r2SCAN predicts that Mn substitutional for Cu at the θ-CuAl<sub>2</sub> (211) twin boundary (solute coverage of one atom per 0.74 nm²) (remark: not checked against measurements) has a segregation energy from a substitutional site in bulk CuAl2 (negative if bound) (most stable site) of -0.23 eV.